At the PBEsol level, N-site O (next to 2 Al) in In2Al2N3P (Cm) (substitution level 1/12) shows a calculated gap between the highest occupied and lowest unoccupied levels of 0.000 eV. At the PBE+D3(BJ) level, Se-site As (site 1 of 4) in a sheet of Sn2GeS2Se4 (dopant: As, 25%) shows a calculated gap between the highest occupied and lowest unoccupied levels of 0.000 eV. At the PBEsol level, In8P3As5 (Pm) shows a calculated gap between the highest occupied and lowest unoccupied levels of 0.000 eV. At the AM05 level, N-site Ge in NbN (niobium nitride) (I4_1md) (dopant: Ge, 10%) shows a calculated gap between the highest occupied and lowest unoccupied levels of 0.000 eV. At the GFN1-xTB (tight binding) level, neutral antisite Ge on the Si sublattice in Ge5Si (Imm2) (-0.75% biaxial strain in the (001) plane, 54-atom supercell) shows a calculated gap between the highest occupied and lowest unoccupied levels of 0.000 eV. According to PBEsol, a neutral vacant Ge site (site 1 of 3) in Ge3Si11 (Cm) (56 atoms/cell) has a calculated gap between the highest occupied and lowest unoccupied levels of 0.000 eV. According to PBEsol, Cd2SSe (R-3m) has a calculated gap between the highest occupied and lowest unoccupied levels of 0.000 eV. According to PBEsol, As-site Te in Al4P2AsSb (Pmm2) (substitution level 1/4) has a calculated gap between the highest occupied and lowest unoccupied levels of 0.000 eV. According to r²SCAN+rVV10, Si substituting for Sb (site 5 of 5) in BiSb5Se3Te6 (P1) (1 in 10) has a calculated gap between the highest occupied and lowest unoccupied levels of 0.000 eV. According to RPBE, CdHgSeTe (R3m) has a calculated gap between the highest occupied and lowest unoccupied levels of 0.000 eV. According to PBEsol, In2Ga2P3As (R3m) has a calculated gap between the highest occupied and lowest unoccupied levels of 0.107 eV. According to PBE+D3, a neutral interstitial Cu atom in β-tin nitride (28 atoms/cell) has a calculated gap between the highest occupied and lowest unoccupied levels of 0.000 eV. According to PBE, Si substituting for Sb in In3As2Sb (P3m1) (1 in 4) has a calculated gap between the highest occupied and lowest unoccupied levels of 0.000 eV. At the B3LYP level, Se-site Sb (site 1 of 2) in Cd5S3Se2 (R3m) (dopant: Sb, 12.5%) shows a calculated gap between the highest occupied and lowest unoccupied levels of 0.000 eV. According to PBEsol, N-site O (next to 1 Ga and 3 In) in GaInN2 (P3m1) (dopant: O, 25%) has a calculated gap between the highest occupied and lowest unoccupied levels of 0.000 eV. According to HSE06, Al-site Ge (next to 4 P) in Al3P2As (P3m1) (substitution level 1/12) has a calculated gap between the highest occupied and lowest unoccupied levels of 0.000 eV.